| Crystal | Space group | Theory | Remark | Static dielectric constant κ |
|---|---|---|---|---|
| AlB₂N₂P | I4̄m2 | PBEsol | doubtful | 11.3 |
| AlBP₂ | R3m | PBEsol | - | 11.0 |
| CP₂Sr | R3̄m | PBEsol | doubtful | 15.2 |
| half-Heusler NiSiTi | - | PBEsol | doubtful | 27.6 |